First-principles data

| formula | symmetry | method | result | measured |
|---|---|---|---|---|
| HfAg2F8 | P-3m1, #164 | DFT-r2SCAN | mean electron effective mass 1.10 m_e | - |
| CoLi4PoO6 | C2, #5 | r2SCAN+U | electron density of states mass 0.79 m_e; effective density of conduction states at 300 K 1.8e+19 per cm³; distance to the next conduction band of its spin 0.49 eV; hole mass 3.0 m_e; hole density of states mass 3.4 m_e; effective density of valence states at 300 K 1.5e+20 per cm³ | - |
| Ti3CuLa2Ca2O12 | P4/mmm, #123 | DFT-HSE06 | calculated least direct gap 2.94 eV | - |
| Ag2NiB2O6 | C2/m, #12 | DFT-HSE06 | sizes of the largest moments within atomic spheres (Ni) 1.79 μB; sizes of the largest moments within atomic spheres (O) 0.23 μB; sizes of the largest moments within atomic spheres (Ag) 0.20 μB | - |
| Ba5Bi2O2 | P4/mmm | DFT-HSE06 | calculated least direct gap 0.71 eV; calculated band gap with spin-orbit coupling 0.15 eV; calculated least direct gap with spin-orbit coupling 0.15 eV | - |
| TiOF | P2/m, #10 | r2SCAN+U | shear modulus 78.1 GPa; Young's modulus 204 GPa; Poisson ratio 0.31; density 4.13 g/cm³; hydrostatic bulk modulus 175 GPa; universal anisotropy index 2.7 | TiOF (rutile, P42/mnm): density 4.22 g/cm³ (X-ray density, X-ray cell) |
| TeSO4 | Cc, #9 | DFT-r2SCAN | electrons per atom (filled shells, O 2p) 4.8; band centre from the valence band top (filled shells, O 2p) -3.68 eV | - |
| Pt4Rh | R-3m, #166 | DFT-r2SCAN | largest spin moment within a sphere 1.06 μB | - |